{"compound": "Fe₅Co₄Al", "space_group": "P4/nmm", "method": "r²SCAN", "D_calc [g/cc]": 7.84, "formation energy with respect to competing phases [meV/atom]": 0, "cohesive energy of the solid [eV atom⁻¹]": 4.84, "electronic density of states at the Fermi level N(E_F) [per eV per atom]": 0.27}
{"compound": "cubic KMgF₃(100)/rhombohedral NaLuS₂(101̄4)", "method": "r²SCAN+rVV10 with HSE06 band edges", "hole barrier from KMgF₃ into NaLuS₂ [eV]": -4.19, "electron barrier from NaLuS₂ into KMgF₃ [eV]": 2.36}
{"compound": "LaSc26Bi13", "space_group": "P4mm", "system": "partner: MgO(001)", "method": "r²SCAN", "W_ad on MgO(001) (r2SCAN) [J m-2]": 1.69, "r2SCAN adhesion-to-cohesion ratio on the (001) surface of MgO": 1.23}
{"compound": "InGaAs (In content 43.75%)/AlAsSb (Sb content 75%) interface on In₀.₈₇₅Al₀.₁₂₅As(001)", "method": "HSE06+SOC", "electron barrier from In₀.₄₃₇₅Ga₀.₅₆₂₅As into AlAs₀.₂₅Sb₀.₇₅ [eV]": 1.10, "hole barrier from In₀.₄₃₇₅Ga₀.₅₆₂₅As into AlAs₀.₂₅Sb₀.₇₅ [eV]": 0.0701, "theoretical bandgap of In₀.₄₃₇₅Ga₀.₅₆₂₅As [eV]": 0.304, "theoretical bandgap of AlAs₀.₂₅Sb₀.₇₅ [eV]": 1.47}
{"compound": "cubic In₂O₃(110)/cubic Lu₂O₃(110)", "method": "r²SCAN+rVV10 with HSE06 band edges", "hole barrier from In₂O₃ into Lu₂O₃ [eV]": -0.0338, "electron barrier from Lu₂O₃ into In₂O₃ [eV]": -3.15}
{"compound": "HgCdTe (Hg content 25%)/CdTe interface on Zn₀.₅₆₂₅Cd₀.₄₃₇₅Te(001)", "method": "HSE06+SOC", "electron barrier from Hg₀.₂₅Cd₀.₇₅Te into CdTe [eV]": 0.340, "hole barrier from Hg₀.₂₅Cd₀.₇₅Te into CdTe [eV]": 0.122, "theoretical bandgap of Hg₀.₂₅Cd₀.₇₅Te [eV]": 0.750, "theoretical bandgap of CdTe [eV]": 1.21}
{"compound": "cubic KBr(100)/orthorhombic K₂S₃(010)", "method": "r²SCAN+rVV10", "work of separation [J m-2]": 0.307, "shortest distance across the interface [Å]": 3.24, "interfacial dipole shift [eV]": 0.546}
{"compound": "P63/mmc Tm(0001) on Fm-3m SrS(100)", "method": "r²SCAN+rVV10", "remark": "this method failed a lab check: work of separation", "work of separation [J m-2]": 1.04}
{"compound": "cubic KCl(110)/orthorhombic MgB₄(101), lattice match 2", "method": "r²SCAN+rVV10 with HSE06 band edges", "hole barrier from KCl into MgB₄ [eV]": -4.82, "electron barrier from MgB₄ into KCl [eV]": 1.10}
{"compound": "tetragonal LaOCl(001)/orthorhombic In₄Se₃(010)", "method": "r²SCAN+rVV10 with HSE06 band edges", "hole barrier from LaOCl into In₄Se₃ [eV]": -2.88, "electron barrier from In₄Se₃ into LaOCl [eV]": 2.10}
{"compound": "tetragonal BaTiO₃(100)/orthorhombic SrSnO₃(010)", "method": "r²SCAN+rVV10", "work of separation [J m-2]": 2.97, "shortest distance across the interface [Å]": 1.92, "interfacial dipole shift [eV]": 2.54}
{"compound": "perovskite LaLuO₃(001)/hexagonal CaTa₄O₁₁(101̄2)", "method": "r²SCAN+rVV10 with HSE06 band edges", "hole barrier from LaLuO₃ into CaTa₄O₁₁ [eV]": 0.294, "electron barrier from CaTa₄O₁₁ into LaLuO₃ [eV]": 1.90}